Q: What does HSEsol give for Y3PtZn2 in P-3m1?
A: The DOS near EF (about ±0.4 eV) is 0.471 states/eV per atom.

Q: What does MS-B86bl give for the (0001) facet of NbW₂ in P3̄m1 (11.0 Å thick film)?
A: The DOS near EF (about ±0.2 eV) is 0.868 states/eV per atom.

Task: estimate the HSE06 result for Hf₃FeN in Cmcm.
Answer: DOS near EF (about ±0.4 eV) 0.342 states/eV per atom

Task: estimate the r2SCAN result for a Fe dopant on a Rh site in TiRh₃ in P6₃/mmc (site fraction 1/18).
Answer: DOS near EF (about ±0.4 eV) 0.795 states/eV per atom, spin polarisation in the vicinity of the Fermi level 0.73 %, net magnetic moment of the simulation cell (spin only) 3.547 Bohr magnetons and largest single-site spin moment (m_max) 3.253 Bohr magnetons

Task: estimate the PBEsol result for the (100) facet of UBC in Cmcm (3.6 Å thick film).
Answer: DOS near EF (about ±0.2 eV) 1.677 states/eV per atom

Task: estimate the MGGAC result for the (100) facet of Ni₂AuZn in I4̄m2 (7.5 Å thick film).
Answer: work function φ 4.82 eV

Task: estimate the r2SCAN result for Bi substituting for Ta in HfTaN in P4/nmm (1 in 8).
Answer: DOS near EF (about ±0.4 eV) 0.488 states/eV per atom

Q: What does PBE0 give for BeCd₄S₂Te₃ in Cm?
A: The calculated Eg is 1.59 eV.